ordered AlSb₀.₅P₀.₅ [#115]
functional: r2SCAN
powder SHG coefficient: 25.4 pm/V
d_max for E(2ω) ∥ E(ω): 34.7 pm/V
Miller's delta: 0.051 pm/V

ordered CdTe₀.₈Se₀.₂ [#156]
functional: HSE06+SOC
undoped Seebeck coefficient at 600 K: -431 μV/K
undoped Seebeck coefficient at 900 K: -306 μV/K

Sr2BiAlSe5 [Cmc21], at 600 K
functional: r2SCAN+rVV10
phononic part of the thermal conductivity: 0.74 W/m·K
isotope-pure lattice thermal conductivity (LTC): 0.74 W/m·K
κ_lat (grain size 100 nm): 0.66 W/m·K
lattice thermal diffusivity: 0.49 mm²/s
isochoric heat capacity per unit volume: 1.50 MJ/(m³ K)
heat-capacity-weighted anharmonic linewidth-to-frequency ratio in percent: 4.6

Sr₂CrO₅ [#12]
functional: HSE06
ε_inf: 3.30
refractive index: 1.82
Δn: 0.056
below-gap reflectance: 0.084
high-frequency polarizability α_∞: 13.4 Å³ per formula unit

ordered Hf₀.₅Ti₀.₅O₂ [#88], positive charge carriers (holes)
functional: HSE06+SOC
thermoelectric power at 300 K and a carrier density of 1e+18 cm⁻³: 650 μV/K
thermoelectric power at 300 K and a carrier density of 1e+19 cm⁻³: 452 μV/K
thermoelectric power at 300 K and a carrier density of 1e+20 cm⁻³: 261 μV/K
thermoelectric power at 300 K and a carrier density of 1e+21 cm⁻³: 119 μV/K

CoAs₂O₄ [#84], T/K = 300
functional: r2SCAN+U
phononic part of the thermal conductivity: 5.4 W/m·K
isotope-pure lattice thermal conductivity (LTC): 5.4 W/m·K
κ_lat (grain size 100 nm): 3.6 W/m·K
lattice thermal diffusivity: 2.4 mm²/s
isochoric heat capacity per unit volume: 2.28 MJ/(m³ K)
heat-capacity-weighted anharmonic linewidth-to-frequency ratio in percent: 1.8

Ba₃CaPdO₆ [#167]
functional: r2SCAN
mass-specific isochoric heat capacity at 298 K: 0.355 J/(g K)

ordered Ga₀.₅Al₀.₅Sb [#122]
functional: r2SCAN+rVV10
temperature derivative of thermal pressure in the a direction at 300 K: 0.93 MPa/K
b-axis thermal pressure coefficient at 300 K: 0.93 MPa/K
∂P_c/∂T at constant strain at 300 K: 0.91 MPa/K